Relaxed structures from a DFT study of Na on Zn's site at the perfect screw dislocation in ZnTe (F-43m)

They can include metastable forms and reference structures, such as a clean host or a free molecule. Learned potentials proposed many of the starting structures, and made any amorphous part.

The defect in the dipole's cell (NaTe288Zn287, charge +1), relaxed in r2SCAN:
576
Lattice="22.9788 -21.1906 2.1604 22.2197 21.1906 -2.162 0 0 17.2967" pbc="T T T"
Zn 32.448 11.051 -1.006
Te 14.885 10.106 -0.903
Zn 29.932 7.573 -0.759
Te 29.932 10.215 -0.778
Zn 17.387 10.977 -0.719
Te 17.383 13.625 -0.733
Zn 27.396 14.597 -0.662
Te 19.933 6.582 -0.567
Te 27.444 6.668 -0.565
Te 22.413 10.142 -0.609
Zn 24.907 11.048 -0.625
Te 24.899 13.698 -0.586
Zn 19.874 14.524 -0.597
Zn 22.423 7.493 -0.524
Te 19.856 17.17 -0.458
Zn 19.961 3.933 -0.366
Zn 27.463 4.026 -0.383
Zn 22.335 18.086 -0.397
Te 24.988 3.105 -0.291
Te 22.243 20.73 -0.113
Na 35.904 0.21 0.016
Te 22.62 -0.463 0.064
Zn 17.654 0.381 0.063
Zn 25.08 0.47 0.053
Te 15.21 -0.549 0.157
Te 29.966 -0.43 0.173
Zn 22.707 -3.108 0.343
Te 6.108 3.158 0.343
Te 27.729 -3.945 0.445
Zn 38.752 3.906 0.545
Zn 15.229 -3.169 0.569
Zn 30.244 -3.09 0.554
Zn 8.556 4.107 0.643
Te 32.824 -7.468 0.839
Te 8.596 6.73 0.764
Te 35.298 -3.893 0.939
Te 36.277 3.091 0.883
Zn 12.744 -6.67 0.975
Te 12.741 -4.036 0.977
Zn 33.733 7.502 1.028
Te 11.114 10.16 1.009
Zn 35.326 -6.551 1.055
Zn 11.126 7.508 1.121
Te 33.716 10.155 1.117
Zn 13.619 11.029 1.212
Te 10.223 -7.489 1.26
Te 13.689 2.952 1.413
Te 16.162 6.545 1.435
Te 31.199 6.737 1.395
Zn 28.671 11.089 1.408
Zn 16.115 14.507 1.409
Zn 7.663 -3.082 1.548
Zn 37.816 -3.078 1.484
Te 18.652 10.098 1.46
Te 26.175 10.187 1.531
Zn 21.146 11.003 1.546
Te 28.67 13.738 1.473
Zn 16.173 3.879 1.639
Zn 31.166 4.117 1.551
Zn 18.657 7.445 1.568
Zn 26.181 7.54 1.596
Te 21.14 13.653 1.563
Zn 23.632 14.559 1.59
Te 5.152 -3.94 1.661
Te 23.692 6.63 1.652
Te 23.606 17.21 1.739
Te 21.245 3.062 1.833
Te 28.718 3.155 1.81
Zn 23.722 3.985 1.846
Te 7.424 -0.412 1.969
Te 37.941 -0.505 2.057
Zn 40.342 0.386 2.103
Zn 2.478 0.475 2.068
Zn 13.816 0.321 2.216
Zn 21.369 0.426 2.197
Te 18.912 -0.503 2.25
Te 26.321 -0.424 2.261
Zn 28.757 0.541 2.285
Zn 9.683 0.699 2.447
Te 21.613 -18.132 2.464
Zn 24.083 -17.203 2.451
Te 23.975 -3.977 2.53
Zn 18.967 -3.147 2.545
Zn 4.84 4.045 2.519
Te 24.063 -14.558 2.639
Zn 26.461 -3.069 2.571
Te 40.109 3.018 2.615
Zn 19.046 -13.732 2.723
Zn 26.547 -13.64 2.698
Zn 21.527 -10.18 2.732
Te 21.517 -7.532 2.702
Zn 24.005 -6.625 2.684
Te 16.492 -4.058 2.722
Te 19.038 -11.082 2.814
Te 26.548 -10.994 2.754
Te 29.046 -7.444 2.801
Zn 16.503 -6.699 2.837
Te 31.571 -3.91 2.773
Te 9.868 3.259 2.835
Te 16.559 -14.621 2.871
Zn 29.042 -10.091 2.88
Te 34.274 -0.452 2.889
Zn 14.012 -10.206 3.045
Zn 31.557 -6.568 2.958
Te 14.005 -7.561 3.104
Zn 34.104 -3.056 3.143
Zn 35.066 4.042 3.05
Zn 11.498 -3.091 3.17
Te 34.989 6.668 3.175
Te 36.585 -7.509 3.264
Te 12.392 6.589 3.339
Zn 32.449 11.054 3.323
Te 11.643 -0.497 3.437
Te 14.881 10.108 3.409
Zn 8.961 -6.578 3.468
Zn 12.437 3.935 3.461
Te 8.971 -3.919 3.638
Zn 14.901 7.454 3.553
Zn 29.929 7.587 3.583
Te 29.932 10.224 3.554
Zn 17.385 10.972 3.6
Te 17.384 13.62 3.581
Te 39.088 -4.043 3.66
Te 32.494 3.294 3.677
Te 22.414 10.142 3.714
Zn 24.908 11.048 3.7
Te 24.9 13.697 3.739
Zn 19.875 14.517 3.724
Zn 27.397 14.595 3.664
Te 19.933 6.582 3.755
Te 27.442 6.678 3.764
Zn 22.423 7.493 3.801
Zn 3.872 -3.072 3.864
Zn 41.567 -3.146 3.872
Zn 32.315 0.725 3.939
Te 17.483 3.01 3.866
Te 19.859 17.164 3.864
Zn 22.339 18.081 3.925
Te 24.985 3.109 4.036
Zn 19.962 3.934 3.958
Zn 27.454 4.039 3.957
Te 41.576 -0.508 4.235
Te 3.734 -0.426 4.192
Zn 36.48 0.335 4.166
Zn 6.169 0.542 4.187
Te 22.269 20.723 4.233
Zn 44.014 0.435 4.263
Te 22.62 -0.46 4.392
Zn 17.654 0.382 4.388
Zn 25.077 0.474 4.388
Te 15.21 -0.548 4.481
Te 30.063 -0.399 4.472
Te 25.356 -18.081 4.588
Zn 20.351 -17.243 4.67
Te 20.231 -4.018 4.719
Zn 22.711 -3.104 4.669
Te 6.108 3.157 4.667
Zn 22.805 -13.686 4.816
Te 27.756 -3.928 4.766
Zn 38.772 3.866 4.832
Te 20.321 -14.596 4.86
Te 27.814 -14.507 4.862
Te 22.795 -11.038 4.889
Zn 25.285 -10.13 4.909
Te 25.279 -7.481 4.858
Zn 20.256 -6.665 4.863
Zn 27.775 -6.581 4.936
Zn 15.228 -3.167 4.894
Zn 30.271 -3.072 4.872
Zn 17.778 -10.212 4.994
Te 17.768 -7.566 4.989
Zn 8.555 4.104 4.967
Zn 15.296 -13.729 5.07
Zn 30.299 -13.601 5.062
Te 30.308 -10.963 5.067
Te 36.288 2.95 5.077
Te 8.594 6.726 5.088
Te 15.278 -11.081 5.18
Te 32.821 -7.48 5.165
Zn 32.824 -10.13 5.289
Zn 12.744 -6.667 5.301
Te 12.741 -4.034 5.301
Te 11.112 10.15 5.333
Zn 35.339 -6.64 5.412
Te 35.339 -4.005 5.353
Zn 11.123 7.501 5.446
Zn 33.717 7.529 5.385
Te 33.711 10.172 5.457
Zn 13.625 10.991 5.546
Te 10.223 -7.486 5.587
Te 13.687 2.951 5.736
Te 31.197 6.722 5.726
Zn 28.671 11.086 5.744
Zn 16.122 14.485 5.732
Zn 37.833 -3.154 5.812
Te 16.158 6.544 5.756
Te 18.649 10.094 5.78
Te 28.669 13.735 5.801
Zn 7.662 -3.083 5.874
Zn 31.175 4.094 5.871
Zn 18.654 7.442 5.89
Zn 26.178 7.543 5.928
Te 26.172 10.189 5.858
Zn 21.143 11 5.869
Te 21.138 13.65 5.887
Zn 23.63 14.556 5.914
Te 5.151 -3.942 5.987
Zn 16.171 3.879 5.962
Te 23.69 6.631 5.979
Te 28.721 3.152 6.133
Te 23.603 17.206 6.066
Te 21.243 3.064 6.159
Zn 23.72 3.987 6.175
Te 37.822 -0.544 6.28
Te 7.419 -0.413 6.296
Zn 40.263 0.381 6.388
Zn 2.498 0.476 6.401
Zn 13.814 0.32 6.54
Zn 21.367 0.428 6.524
Te 18.911 -0.502 6.575
Te 26.35 -0.421 6.575
Zn 28.8 0.534 6.589
Te 21.633 -18.124 6.793
Zn 24.101 -17.195 6.779
Zn 9.679 0.696 6.774
Zn 4.844 4.045 6.846
Te 23.983 -3.975 6.851
Zn 18.965 -3.146 6.869
Zn 26.471 -3.068 6.891
Te 40.084 3.002 6.933
Te 24.07 -14.552 6.966
Zn 19.038 -13.748 7.047
Zn 26.553 -13.636 7.024
Te 21.518 -7.534 7.026
Zn 24.008 -6.625 7.006
Te 16.491 -4.057 7.047
Te 19.034 -11.094 7.138
Te 26.55 -10.992 7.079
Zn 21.525 -10.185 7.056
Te 29.047 -7.444 7.126
Te 31.571 -3.914 7.1
Te 16.547 -14.656 7.187
Zn 29.044 -10.09 7.205
Zn 16.503 -6.698 7.163
Te 34.234 -0.47 7.205
Te 9.865 3.256 7.16
Zn 31.56 -6.571 7.283
Zn 14.011 -10.202 7.376
Te 14.004 -7.559 7.431
Zn 35.047 3.913 7.358
Zn 11.498 -3.092 7.496
Zn 34.102 -3.063 7.491
Te 34.994 6.572 7.468
Te 36.599 -7.557 7.61
Te 12.39 6.583 7.664
Te 14.885 10.091 7.745
Zn 32.442 11.055 7.661
Zn 8.961 -6.58 7.796
Te 11.642 -0.498 7.762
Zn 12.435 3.93 7.786
Zn 14.902 7.441 7.882
Zn 29.934 7.559 7.921
Te 29.932 10.204 7.884
Zn 17.388 10.96 7.925
Te 17.386 13.605 7.906
Te 39.102 -4.066 7.982
Te 8.97 -3.92 7.964
Te 32.482 3.238 8.005
Te 22.409 10.142 8.04
Zn 24.903 11.048 8.027
Zn 27.393 14.596 7.989
Te 19.928 6.584 8.081
Te 27.44 6.671 8.091
Zn 22.419 7.494 8.126
Te 24.897 13.697 8.064
Zn 19.873 14.514 8.051
Zn 41.574 -3.153 8.197
Zn 3.87 -3.074 8.189
Te 17.48 3.011 8.19
Te 19.855 17.161 8.191
Zn 19.958 3.935 8.283
Zn 27.46 4.031 8.287
Zn 22.333 18.08 8.251
Zn 32.324 0.666 8.368
Te 24.988 3.105 8.36
Te 41.527 -0.513 8.52
Te 3.735 -0.429 8.529
Zn 36.393 0.325 8.501
Zn 6.169 0.54 8.518
Zn 43.977 0.425 8.575
Te 22.233 20.721 8.554
Te 22.628 -0.461 8.71
Zn 17.651 0.382 8.712
Zn 25.091 0.468 8.703
Te 15.208 -0.55 8.806
Te 30.041 -0.421 8.802
Te 25.361 -18.082 8.917
Zn 20.338 -17.26 8.991
Te 20.228 -4.023 9.04
Zn 22.706 -3.106 8.987
Te 6.106 3.154 8.995
Zn 22.796 -13.694 9.14
Te 27.748 -3.938 9.089
Te 20.31 -14.611 9.184
Te 27.814 -14.508 9.188
Te 22.788 -11.046 9.214
Zn 25.279 -10.136 9.233
Te 25.273 -7.488 9.182
Zn 20.251 -6.672 9.185
Zn 15.227 -3.169 9.219
Zn 30.265 -3.087 9.202
Zn 38.752 3.849 9.162
Zn 17.768 -10.226 9.317
Te 17.763 -7.578 9.312
Zn 27.768 -6.588 9.26
Zn 8.553 4.101 9.293
Zn 15.283 -13.762 9.388
Zn 30.298 -13.605 9.387
Te 30.305 -10.968 9.392
Te 36.275 2.924 9.417
Te 8.592 6.722 9.413
Te 15.27 -11.109 9.501
Te 32.816 -7.49 9.49
Zn 32.821 -10.138 9.614
Zn 12.742 -6.67 9.629
Te 12.74 -4.037 9.628
Zn 35.337 -6.669 9.74
Te 35.346 -4.04 9.673
Zn 33.722 7.472 9.687
Te 11.109 10.143 9.657
Zn 11.122 7.495 9.771
Te 33.712 10.128 9.771
Te 10.22 -7.487 9.917
Zn 13.622 10.984 9.875
Zn 37.833 -3.188 10.129
Te 13.687 2.95 10.062
Te 16.158 6.542 10.087
Te 31.205 6.665 10.056
Te 18.647 10.096 10.112
Zn 28.665 11.088 10.06
Te 28.667 13.737 10.123
Zn 16.121 14.465 10.055
Zn 7.662 -3.084 10.199
Zn 31.208 4.022 10.247
Zn 18.653 7.444 10.218
Te 26.169 10.186 10.182
Zn 21.141 11.001 10.196
Te 21.136 13.651 10.214
Zn 23.627 14.558 10.24
Te 5.15 -3.941 10.312
Zn 16.171 3.878 10.289
Te 23.686 6.628 10.302
Zn 26.175 7.538 10.252
Te 23.601 17.207 10.391
Te 37.827 -0.578 10.532
Te 21.242 3.061 10.482
Te 28.723 3.137 10.459
Zn 23.72 3.983 10.497
Te 7.423 -0.414 10.622
Zn 40.259 0.369 10.706
Zn 2.47 0.47 10.726
Zn 21.367 0.424 10.84
Te 18.91 -0.506 10.896
Te 26.342 -0.429 10.898
Zn 13.815 0.32 10.865
Zn 28.797 0.521 10.921
Te 21.617 -18.134 11.117
Zn 24.088 -17.204 11.103
Zn 9.682 0.697 11.101
Te 23.967 -3.983 11.171
Zn 18.964 -3.151 11.191
Zn 26.451 -3.074 11.206
Zn 4.833 4.038 11.17
Te 24.061 -14.561 11.289
Zn 26.545 -13.644 11.348
Te 21.51 -7.543 11.349
Zn 23.998 -6.633 11.328
Te 40.07 2.989 11.26
Zn 19.027 -13.759 11.372
Te 26.544 -10.999 11.403
Zn 21.515 -10.193 11.38
Te 29.041 -7.452 11.448
Te 16.49 -4.065 11.37
Te 31.567 -3.919 11.425
Te 34.192 -0.457 11.41
Te 16.536 -14.672 11.511
Te 19.025 -11.105 11.462
Zn 29.039 -10.097 11.529
Zn 16.499 -6.707 11.486
Te 9.866 3.257 11.486
Zn 31.552 -6.571 11.606
Zn 14.006 -10.222 11.696
Zn 34.97 3.887 11.744
Te 14.002 -7.575 11.754
Zn 11.497 -3.092 11.821
Zn 34.108 -3.041 11.773
Te 34.985 6.548 11.793
Te 36.593 -7.567 11.943
Te 12.391 6.586 11.991
Zn 32.447 11.042 11.97
Zn 8.958 -6.578 12.122
Te 11.643 -0.498 12.088
Zn 12.436 3.933 12.112
Te 14.883 10.099 12.077
Zn 14.902 7.448 12.21
Zn 29.93 7.569 12.217
Te 29.931 10.21 12.196
Te 17.381 13.618 12.245
Te 39.101 -4.095 12.296
Te 8.97 -3.919 12.29
Zn 17.386 10.973 12.257
Zn 24.903 11.048 12.35
Zn 27.392 14.597 12.312
Te 32.474 3.065 12.37
Te 19.93 6.582 12.406
Te 27.441 6.664 12.411
Te 22.41 10.141 12.364
Te 24.896 13.698 12.388
Zn 19.871 14.519 12.376
Zn 41.562 -3.153 12.523
Zn 3.867 -3.074 12.514
Te 17.482 3.009 12.515
Zn 22.42 7.493 12.451
Te 19.849 17.165 12.518
Zn 19.96 3.933 12.607
Zn 27.463 4.021 12.611
Zn 22.328 18.08 12.576
Te 24.986 3.102 12.682
Te 3.731 -0.428 12.845
Zn 36.383 0.197 12.752
Zn 6.166 0.541 12.839
Te 41.48 -0.52 12.861
Zn 43.935 0.414 12.906
Te 22.239 20.722 12.865
Te 22.617 -0.467 13.032
Zn 17.654 0.38 13.035
Zn 25.076 0.465 13.017
Te 15.21 -0.551 13.13
Te 30.039 -0.431 13.11
Zn 32.508 0.414 13.117
Te 25.348 -18.087 13.243
Zn 20.322 -17.269 13.317
Zn 22.705 -3.111 13.313
Te 6.106 3.156 13.317
Te 20.225 -4.028 13.365
Te 27.711 -3.959 13.404
Te 20.301 -14.62 13.509
Te 27.808 -14.515 13.512
Zn 22.787 -13.704 13.464
Te 22.779 -11.055 13.537
Te 25.259 -7.5 13.505
Zn 20.247 -6.677 13.51
Zn 15.227 -3.17 13.541
Zn 30.205 -3.079 13.493
Zn 38.739 3.843 13.497
Zn 17.762 -10.234 13.641
Zn 25.269 -10.147 13.556
Te 17.759 -7.585 13.636
Zn 27.753 -6.606 13.579
Zn 8.554 4.105 13.617
Zn 15.274 -13.78 13.715
Zn 30.293 -13.611 13.71
Te 30.3 -10.975 13.716
Te 36.282 2.882 13.744
Te 8.593 6.727 13.737
Te 15.265 -11.123 13.825
Te 32.804 -7.5 13.812
Zn 32.817 -10.145 13.936
Zn 12.742 -6.674 13.948
Te 12.741 -4.04 13.95
Te 35.33 -4.029 13.968
Zn 33.725 7.487 13.998
Te 11.111 10.155 13.983
Zn 35.317 -6.659 14.059
Zn 11.123 7.504 14.096
Te 33.715 10.14 14.091
Te 10.222 -7.495 14.234
Zn 13.62 11.011 14.201
Zn 37.842 -3.182 14.422
Te 13.689 2.951 14.387
Te 16.16 6.544 14.412
Te 31.199 6.706 14.354
Te 18.65 10.097 14.437
Zn 28.669 11.087 14.38
Te 28.669 13.736 14.445
Zn 16.118 14.51 14.39
Zn 7.661 -3.082 14.523
Zn 31.203 4.077 14.474
Zn 18.655 7.445 14.543
Te 26.172 10.186 14.503
Zn 21.144 11.003 14.52
Te 21.138 13.653 14.538
Te 5.15 -3.94 14.635
Zn 16.172 3.879 14.613
Te 23.69 6.628 14.625
Zn 26.179 7.538 14.57
Zn 23.629 14.56 14.564
Te 23.602 17.209 14.714
Te 21.243 3.061 14.806
Te 28.734 3.131 14.778
Zn 23.72 3.982 14.818
Te 37.695 -0.636 14.869
Te 7.422 -0.412 14.944
Zn 40.115 0.329 15.034
Zn 2.474 0.472 15.044
Te 18.911 -0.506 15.222
Te 26.316 -0.435 15.218
Zn 13.816 0.32 15.188
Zn 21.369 0.424 15.167
Zn 28.766 0.495 15.202
Te 21.598 -18.142 15.446
Zn 24.07 -17.213 15.429
Te 33.765 -0.449 15.374
Zn 9.682 0.698 15.422
Te 23.967 -3.986 15.5
Zn 18.965 -3.15 15.516
Zn 26.454 -3.078 15.535
Zn 4.837 4.043 15.493
Te 24.053 -14.569 15.613
Te 40.037 2.976 15.604
Zn 19.023 -13.762 15.698
Zn 26.537 -13.654 15.672
Te 26.533 -11.01 15.727
Zn 21.514 -10.195 15.705
Te 21.508 -7.544 15.674
Zn 23.997 -6.635 15.655
Te 16.49 -4.062 15.694
Te 31.462 -3.982 15.726
Te 16.534 -14.676 15.839
Te 19.024 -11.107 15.786
Te 29.014 -7.475 15.773
Zn 16.5 -6.704 15.809
Te 9.868 3.259 15.809
Zn 29.027 -10.116 15.854
Zn 31.524 -6.623 15.933
Zn 33.926 -3.039 15.947
Zn 14.008 -10.216 16.016
Zn 35.09 3.915 16.031
Te 14.003 -7.57 16.076
Zn 11.498 -3.093 16.142
Te 34.994 6.582 16.11
Te 36.592 -7.533 16.263
Te 12.392 6.589 16.313
Zn 8.96 -6.58 16.44
Te 11.643 -0.498 16.409
Zn 12.437 3.935 16.435
Zn 14.902 7.453 16.531
Te 39.082 -4.043 16.648
Te 8.971 -3.921 16.61
Te 32.478 3.3 16.662
Zn 3.868 -3.072 16.837
Zn 32.135 0.755 16.843
Te 17.483 3.01 16.839
Zn 41.558 -3.142 16.851
Te 41.495 -0.502 17.151
Te 3.733 -0.426 17.166
Zn 43.951 0.423 17.211
Zn 6.167 0.543 17.161
Te 25.352 -18.085 17.562
Zn 20.292 -17.283 17.647
Te 20.228 -4.023 17.69
Te 20.299 -14.626 17.834
Te 27.813 -14.508 17.835
Zn 22.784 -13.706 17.788
Te 25.264 -7.495 17.832
Zn 20.251 -6.671 17.835
Te 22.782 -11.055 17.861
Zn 25.272 -10.143 17.882
Zn 27.758 -6.595 17.91
Zn 15.283 -13.757 18.039
Zn 30.299 -13.6 18.035
Te 30.31 -10.962 18.04
Zn 17.769 -10.223 17.965
Te 17.763 -7.575 17.96
Te 15.271 -11.103 18.148
Zn 32.829 -10.121 18.262
